Simulation summary

Calculations on tetragonal SnSi₆C₇ (space group I4̄m2) (under biaxial strain of -1% in the (001) plane) with PET-OMat-S (machine-learned potential) yield a strain-induced change in total energy of 2.723 meV/atom and an average in-plane normal stress (+ tensile, − compressive) of -3.951 GPa.

Calculations on monoclinic ZrGe₂SiO₈ (space group C2) (under biaxial strain of +1.5% in the (001) plane) with DFT-PBE yield a strain-induced change in total energy of 0.603 meV/atom and an average in-plane normal stress (+ tensile, − compressive) of 0.351 GPa.

Calculations on monoclinic Al₄PAs₂Sb (space group Pm) (uniaxially strained by +0.8% along [001]) with MACE-MPA-0 (machine-learned potential) yield a strain-induced change in total energy of 0.440 meV/atom and a uniaxial stress (tension positive) of 0.736 GPa.

With DFT-PBEsol, we obtain for Li2CaSiO4 (space group P3121) (+2.4% uniaxial strain along [0001]) a strain-induced change in total energy of 3.009 meV/atom and a uniaxial stress (tension positive) of 4.033 GPa.

With MACE-MPA-0 (machine-learned potential), we obtain for rhombohedral CdGeO₃ (cadmium metagermanate) (space group R3̄c) (+2% (0001) biaxial strain, out-of-plane dimension fixed) a strain-induced change in total energy of 11.94 meV/atom and an average in-plane normal stress (+ tensile, − compressive) of 8.445 GPa.

Calculations on WSTe (space group P-3m1) (-1.5% biaxial strain in the (0001) plane) with PBE+D3(BJ) yield a strain-induced change in total energy of 6.828 meV/atom and an average in-plane normal stress (+ tensile, − compressive) of -3.547 GPa.

Calculations on monoclinic CoPt₃Ni₂ (space group C2/m) (under biaxial strain of +0.75% in the (001) plane) with SevenNet-l3i5 (machine-learned potential) yield a strain-induced change in total energy of 1.027 meV/atom and an average in-plane normal stress (+ tensile, − compressive) of 1.605 GPa.

With PET-OMat-S (machine-learned potential), we obtain for Ca3Pb (space group Pm-3m) (+1% biaxial strain in the (110) plane) a strain-induced change in total energy of 1.194 meV/atom and an average in-plane normal stress (+ tensile, − compressive) of 0.563 GPa.

With GFN1-xTB (tight binding), we obtain for rhombohedral SnSi₃ (space group R3m) (+1.5% (0001) biaxial strain, out-of-plane dimension fixed) a strain-induced change in total energy of 4.868 meV/atom and an average in-plane normal stress (+ tensile, − compressive) of 2.039 GPa.

With PET-OMAD-S (machine-learned potential), we obtain for tetragonal HfZrTi₂O₈ (space group P4̄m2) (under biaxial strain of -0.8% in the (110) plane) a strain-induced change in total energy of 0.998 meV/atom and an average in-plane normal stress (+ tensile, − compressive) of -1.552 GPa.

With DFT-PBEsol, we obtain for orthorhombic Li₄TeSeO₈ (space group Amm2) (under biaxial strain of +1.5% in the (001) plane) a strain-induced change in total energy of 0.884 meV/atom and an average in-plane normal stress (+ tensile, − compressive) of 1.100 GPa.

With GFN1-xTB (tight binding), we obtain for hexagonal indium mononitride (under biaxial strain of -1% in the (112̄0) plane) a strain-induced change in total energy of 1.401 meV/atom and an average in-plane normal stress (+ tensile, − compressive) of -1.311 GPa.